First-principles data

Within ωB97X-D3(BJ), gaseous CoMe(CO)4⁺ (doublet, cation of: tetracarbonyl(methyl)cobalt) is found to have a lowest Hirshfeld spin population on one carbonyl ligand of 0.00 and a highest Hirshfeld spin population on one carbonyl ligand of 0.03.

Within ωB97X-D3(BJ), gaseous MoH(CO)4 (name: tetracarbonylhydridomolybdenum) is found to have a lowest Hirshfeld spin population on one carbonyl ligand of 0.02 and a highest Hirshfeld spin population on one carbonyl ligand of 0.15.